Calculated properties

Q: What does LDA give for GaBi2SbTe6 [#8] (remark: doubtful: it includes the strain energy of another functional's geometry)?
A: The E_rel (reference: Pm ordering, 30% unlike pairs) is 10.12 meV/atom.